hydroxylated (101) face of α-cristobalite SiO2 with 4.9 OH nm⁻² present as single silanols, band of the skeletal bend at C bonded to O and Ru (mixed with the skeletal bend at Ru bonded to six C and O; the highest in wavenumber of 3 such; 2 modes per cell) at the reacting site after the step Ru(chd)(CO)3 → Ru(chd)(CO)2* + CO (chd = 1,3-cyclohexadiene), cell area 1.6 nm²; r2SCAN+rVV10 (remark: such values missed their lab check in r2SCAN+rVV10; the product may have lower forms); intensity-weighted harmonic frequency ΣI_iω_i/ΣI_i: 577 cm⁻¹; harmonic frequency of the deuterated isotopologue (D replacing H): 561 cm⁻¹